Simulation summary

Na$_3$Lu$_5$Ag$_2$O$_{10}$ (sodium lutetium silver oxide) [R$\bar{3}$m]
functional: DFT-HSE06
calculated direct band gap: 4.53 eV

AsSe$_2$ [C2/m]
functional: DFT-HSE06
calculated direct band gap: 1.25 eV